Calculated properties

We ran r2SCAN+rVV10 on monoclinic indium hafnium sulfide (InHf2S4) (P2/m, #10) and found that its density is 5.92 g/cm³, its energy above competing phases is 67 meV/atom, its cohesive energy is 5.53 eV/atom and its states at Fermi level is 0.33 per eV per atom.
When monoclinic lutetium magnesium oxide (Lu2Mg3O6) (C2/c, #15) is calculated with DFT (r2SCAN), the density is 6.65 g/cm³, the energy above competing phases is 139 meV/atom and the cohesive energy is 6.04 eV/atom.
We ran DFT (r2SCAN) on rhombohedral hafnium mercury boride (Hf2Hg2B3) (R-3m, #166) and found that its density is 13.31 g/cm³, its energy above competing phases is 21 meV/atom, its cohesive energy is 5.30 eV/atom and its states at Fermi level is 0.19 per eV per atom.
We ran DFT (r2SCAN) on rhombohedral platinum gallium germanide (Pt4Ga3Ge4) (R3m, #160) and found that its density is 11.12 g/cm³, its cohesive energy is 4.66 eV/atom and its states at Fermi level is 0.227 per eV per atom.
When rhombohedral intermetallic TiBe3 (R-3m, #166) is calculated with r2SCAN+rVV10, the density is 3.05 g/cm³, the energy above competing phases is -2 meV/atom, the cohesive energy is 4.38 eV/atom and the states at Fermi level is 0.32 per eV per atom. Experimentally, TiBe3 (R-3m) has a density of 3.008 g/cm³ (X-ray density).
We ran DFT (r2SCAN) on hexagonal Nb12SnSi5C6 (P-62m, #189) and found that its density is 7.02 g/cm³, its energy above competing phases is 94 meV/atom, its cohesive energy is 6.80 eV/atom and its states at Fermi level is 0.35 per eV per atom.
When monoclinic BeInGeN3 (Cc, #9) is calculated with DFT (r2SCAN), the density is 5.99 g/cm³, the energy above competing phases is 54 meV/atom and the cohesive energy is 4.54 eV/atom.
When KNa3Ga4Te8 (Cc) is calculated with r2SCAN+rVV10, the density is 4.59 g/cm³, the energy above competing phases is 14 meV/atom and the cohesive energy is 3.00 eV/atom.
When orthorhombic tin silicide (SnSi9) (Imm2, #44) is calculated with DFT (r2SCAN), the density is 2.89 g/cm³, the energy above competing phases is 53 meV/atom and the cohesive energy is 4.47 eV/atom.
We ran HSEsol on triclinic La2Sm2CdZnPdPtO12 (P-1, #2) and found that its density is 8.37 g/cm³ and its energy above competing phases is 24 meV/atom.
When ThC (P63/mmc) is calculated with DFT (r2SCAN), the density is 10.58 g/cm³, the energy above competing phases is 115 meV/atom, the cohesive energy is 7.08 eV/atom and the states at Fermi level is 0.42 per eV per atom. Measurements on ThC (B1, Fm-3m) find a density of 10.646 g/cm³ (X-ray density). Measurements on ThC (Fm-3m) find a cohesive energy of 1435 kJ/mol (heats of formation).
We ran DFT (r2SCAN) on monoclinic Hf2GeSeS4 (P21/m, #11) and found that its density is 5.45 g/cm³, its energy above competing phases is 12 meV/atom and its cohesive energy is 5.28 eV/atom.
We ran DFT (r2SCAN) on cubic Cu28SiO4 (P-43m, #215) and found that its density is 7.92 g/cm³, its energy above competing phases is 122 meV/atom, its cohesive energy is 4.04 eV/atom and its states at Fermi level is 0.23 per eV per atom.
We ran DFT (r2SCAN) on hexagonal intermetallic ThCo3 (P63/mmc, #194) and found that its density is 11.07 g/cm³, its energy above competing phases is 245 meV/atom, its cohesive energy is 4.88 eV/atom and its states at Fermi level is 0.95 per eV per atom.
We ran DFT (r2SCAN) on L12 HfAl3 and found that its density is 6.43 g/cm³, its cohesive energy is 4.69 eV/atom and its states at Fermi level is 0.41 per eV per atom. When HfAl3 (I4/mmm) is measured, the density is 6.31 g/cm³ (X-ray).
When Ac4PoTe5 (P21/c) is calculated with r2SCAN+rVV10, the density is 7.69 g/cm³, the energy above competing phases is 4 meV/atom and the cohesive energy is 4.90 eV/atom.
When orthorhombic Li2Cu4Cd4ZnIn4GeSe16 (Pmm2, #25) is calculated with r2SCAN+rVV10, the density is 5.39 g/cm³, the energy above competing phases is 37 meV/atom and the cohesive energy is 3.29 eV/atom.
We ran DFT (r2SCAN) on cubic intermetallic Sm4IrGa12 (Im-3m, #229) and found that its density is 8.38 g/cm³, its energy above competing phases is 35 meV/atom and its states at Fermi level is 0.27 per eV per atom.
When orthorhombic Ta28AgTe4Se4 (Cmmm, #65) is calculated with r2SCAN+rVV10, the density is 13.39 g/cm³, the energy above competing phases is 41 meV/atom, the cohesive energy is 7.18 eV/atom and the states at Fermi level is 0.69 per eV per atom.
We ran r2SCAN+rVV10 on tetragonal scandium nitride (Sc15N17) (I4mm, #107) and found that its density is 4.15 g/cm³, its energy above competing phases is 178 meV/atom and its cohesive energy is 6.46 eV/atom.
When Sc3Ti4WTc4Ru4 (Fm-3m) is calculated with DFT (r2SCAN), the density is 8.90 g/cm³, the cohesive energy is 6.06 eV/atom and the states at Fermi level is 0.826 per eV per atom.
We ran r2SCAN+rVV10 on orthorhombic manganese tantalum sulfide (Mn2Ta5S10) (C2221, #20) and found that its density is 7.33 g/cm³, its energy above competing phases is -12 meV/atom, its cohesive energy is 5.95 eV/atom and its states at Fermi level is 0.22 per eV per atom.
We ran DFT (r2SCAN) on tetragonal actinium vanadium oxide (AcVO4) (I41/amd, #141) and found that its density is 5.79 g/cm³, its energy above competing phases is 25 meV/atom and its cohesive energy is 6.54 eV/atom.
When orthorhombic intermetallic Pa2CuAu3 (Pmm2, #25) is calculated with DFT (r2SCAN), the density is 15.10 g/cm³, the energy above competing phases is 218 meV/atom, the cohesive energy is 4.74 eV/atom and the states at Fermi level is 0.95 per eV per atom.